CaCu4In in F-43m (-0.75% uniaxial strain along [001]) was studied in LDA (VWN), where its density of states within about 0.2 eV of the Fermi level equals 0.472 states/eV per atom.